1. LaYGeO5 [Pc, no. 7], H_i^0 defect, pure-element reservoirs, 32-atom supercell: PET-OMat-S (machine-learned potential) formation energy 1.04 eV
2. NiCo2S4 (nickel cobalt sulfide) [I4_1/amd, no. 141], v_Co^0 defect, pure-element reservoirs, 28-atom supercell: DFT (PBE) formation energy 2.67 eV